DFT results

According to r²SCAN, CaAuAs (space group P-6m2) (+4.5% uniaxial strain along [1-100]) has a lattice constant a of 4.481 Å, a lattice constant c of 4.137 Å, a density of 7.475 g/cm³, a mean distance to the nearest neighbour of 2.754 Å, a shortest distance from Au to its first shell of neighbours of 2.531 Å and a longest distance from Au to its first shell of neighbours of 2.551 Å. According to r²SCAN, ZrPtGe (space group F-43m) (at 6 GPa) has a lattice constant a of 6.099 Å, a density of 10.51 g/cm³, a mean distance to the nearest neighbour of 2.641 Å, a shortest distance from Zr to its first shell of neighbours of 2.641 Å, a longest distance from Zr to its first shell of neighbours of 2.641 Å and a change in volume of -3.450 %. According to PBEsol, SnPbSSe (space group Cm) has a shear modulus (Hill average) of 29.15 GPa, a Young's modulus (Hill average) of 73.20 GPa, a highest zone-centre vibration of the computed cell of 205.0 cm⁻¹, an energy of mixing from Pb2SSe and Sn2SSe in the C2/m structure of 2.691 meV/atom, a Poisson's ratio (Hill average) of 0.255 and a longitudinal speed of sound in a polycrystal of 3.569 km/s. At the r²SCAN level, ZrTiMoN3 (space group P312) shows a volume of 11 Å³/atom.